Q: What does r²SCAN give for the (101) surface of Ca$_{2}$Al$_{6}$O$_{11}$ (calcium aluminum oxide) [Pnnm, orthorhombic]?
A: The surface energy σ is 1.80 J/m2.

Q: What does HSE give for ordered Sn$_{0.5}$Si$_{0.5}$S$_{2}$ [I-4, tetragonal]?
A: The theoretical E$_{gap}$ is 3.38 eV.

Task: estimate the GGA-PBEsol result for Ca$_{8}$GaGe$_{3}$ (calcium gallium germanide) [Pm-3m, cubic].
Answer: mean energy for a set of vacant lattice sites 1.40 eV

Q: What does r²SCAN+rVV10 give for NaAgSiS3 [C2221]?
A: The formation energy per atom is -0.81 eV/atom.

Q: What does r²SCAN give for Hf$_{2}$Te (hafnium telluride) [P4/nmm, tetragonal]?
A: The modulus of rigidity (G) is 30 GPa and the modulus of elasticity in tension is 73 GPa.

Q: What does r²SCAN+rVV10 give for Y$_{2}$GaS (yttrium gallium sulfide) [Cmcm, orthorhombic]?
A: The bulk modulus B is 86 GPa.

Q: What does r²SCAN give for BaScGe (barium scandium germanide) [I4/mmm, tetragonal]?
A: The density ρ is 4.63 g/cm3, the formation energy with respect to competing phases is 78 meV per atom, the atomization energy per atom is 3.98 eV/atom and the density of states at the Fermi level is 0.23 per eV per atom.

Task: estimate the r²SCAN result for MnHf$_{2}$Te$_{2}$ (manganese hafnium telluride) [I4/mmm, tetragonal].
Answer: formation energy per atom -0.56 eV/atom

Q: What does the study of a defect (r²SCAN+rVV10, against HSE06's band edges) give for interstitial H in wurtzite MgTe?
A: The defect formation energy (DFE) with E$_{F}$ at the center of the band gap, under defect-favoring growth conditions is 1.89 eV.

Task: estimate the r²SCAN+rVV10 result for the (120) surface of B5AsP4 [I-4].
Answer: surface energy σ 2.20 J/m2

Q: What does HSE give for KLiBa$_{2}$B$_{12}$Se$_{2}$ [Imm2, orthorhombic]?
A: The theoretical E$_{gap}$ is 0.00 eV.

Task: estimate the r²SCAN result for GdCuO$_{2}$ (gadolinium copper oxide) [R-3m, rhombohedral].
Answer: density ρ 6.56 g/cm3, formation energy with respect to competing phases 22 meV per atom and atomization energy per atom 5.90 eV/atom

Q: What does the single-layer tool (HSE06, on r²SCAN+rVV10's structure) give for Bi$_{3}$O$_{2}$Se$_{3}$ [I4/mmm, tetragonal]?
A: The HSE06 energy gap of a single layer in vacuum is 1.18 eV.

Task: estimate the r²SCAN result for La$_{7}$Cu$_{6}$RhO$_{21}$ (lanthanum copper rhodium oxide) [P-1, triclinic].
Answer: theoretical E$_{gap}$ 0.18 eV

Task: estimate the r²SCAN result for the (02-1) surface of Ca$_{2}$Zr$_{3}$O$_{8}$ (calcium zirconium oxide) [P-1, triclinic].
Answer: surface energy σ 0.89 J/m2

Task: estimate the r²SCAN result for Y$_{3}$BO$_{6}$ [Pnma, orthorhombic].
Answer: magnetization M 0.00 Bohr magnetons per atom

Q: What does r²SCAN+U give for Ca$_{4}$V$_{2}$O$_{9}$ (calcium vanadium oxide) [P-1, triclinic]?
A: The modulus of rigidity (G) is 27 GPa and the modulus of elasticity in tension is 72 GPa.

Q: What does HSE give for BiBeB$_{3}$O$_{7}$ [Pc, monoclinic]?
A: The theoretical E$_{g}$^dir is 5.69 eV, the bandgap calculated with spin–orbit coupling (SOC) is 4.05 eV, the density ρ is 5.89 g/cm3 and the formation energy with respect to competing phases is 5 meV per atom.

Q: What does HSE give for Ba$_{3}$GaTe$_{4}$Cl [I4/mcm, tetragonal]?
A: The theoretical E$_{g}$^dir is 2.15 eV.

Task: estimate the r²SCAN result for ordered WGe$_{0.25}$Si$_{1.75}$ [P4mm, tetragonal].
Answer: density ρ 10.21 g/cm3, formation energy with respect to competing phases 29 meV per atom, atomization energy per atom 5.95 eV/atom and density of states at the Fermi level 0.06 per eV per atom

Task: estimate the r²SCAN+rVV10 result for Tl$_{3}$AgI$_{4}$ (thallium silver iodide) [Pmmn, orthorhombic].
Answer: modulus of rigidity (G) 6 GPa and modulus of elasticity in tension 15 GPa

Task: estimate the r²SCAN+U, scaled to measurement result for CdSiF6 [R-3].
Answer: Mn²⁺ emission energy (r2SCAN+U) 2.31 eV

Task: estimate the RPBE result for the (110) surface of chalcopyrite MgGeSb$_{2}$ (remark: on (110), C next to Mg, O to Mg and Sb).
Answer: dissociation barrier of adsorbed CO$_{2}$ (RPBE) 1.35 eV, transition-state energy E$_{TS}$ for dissociative adsorption of CO$_{2}$ with the RPBE functional 1.25 eV and RPBE dissociative adsorption energy of CO$_{2}$ (adjacent fragments) 0.55 eV

Q: What does r²SCAN give for Li$_{13}$GaNb$_{14}$O$_{28}$ (lithium gallium niobium oxide) [P-3, trigonal]?
A: The density ρ is 5.77 g/cm3, the formation energy with respect to competing phases is 59 meV per atom and the atomization energy per atom is 5.96 eV/atom.